Computed values

Formula; Symmetry; Method; Inverse range of the screening [Å⁻¹]
B2MgO6Zr; R-3; a fit to the RPA's screening (on r2SCAN's bands); 1.47